Simulation summary

| compound | space group | system | functional | remark | result |
|---|---|---|---|---|---|
| cubic ZrCaO₃ | Pm3̄m, No. 221 | at the lattice parameters of CaGeO₃ | DFT (LDA) | - | lowest optical phonon at the zone centre (negative if imaginary) -400.8 cm⁻¹ |
| CaSn2 | Cmcm | - | DFT-r2SCAN | doubtful | density of states within about 0.2 eV of the Fermi level 0.561 states/eV per atom |